crystal	space group	functional	lattice angle β [degrees]
monoclinic WO$_{2}$	P2$_{1}$/c, monoclinic	r²SCAN	120.77